Calculated properties

Formula; Case; Theory; Remark; Result
amorphous 5:1:3 indium-gallium-zinc oxide; O atom (of those within 4 Å) whose 1s level changes most at an O vacancy (charge +2); LAK ΔSCF on r2SCAN geometries; "not checked against measurements; a learned potential made the glass; some sites aren't minima in HSE06; some sites include a lasting rearrangement of the glass"; 1σ spread of the O 1s core-level binding-energy shift over 27 sites 0.41 eV
reduced-density amorphous InGaZnO₄ (ρ = 5.53 g cm⁻³); O atom (of those within 4 Å) whose 1s level changes most at interstitial H (charge -1); HSE06 ΔSCF on r2SCAN geometries; "not checked against measurements; a learned potential made the glass; some sites include a lasting rearrangement of the glass; most sites probably have a lower form"; 1σ spread of the O 1s core-level binding-energy shift over 32 sites 0.33 eV
amorphous indium-gallium oxide (1:1 In:Ga); "hydroxyl's O at interstitial H (charge -1; with two electrons trapped on metals)"; LAK ΔSCF on r2SCAN geometries; "a learned potential made the glass; some sites may ionize in a larger cell; some sites aren't minima in HSE06; most sites include a lasting rearrangement of the glass; most sites are probably less stable than at charge +1"; 1σ spread of the O 1s core-level binding-energy shift over 32 sites 0.54 eV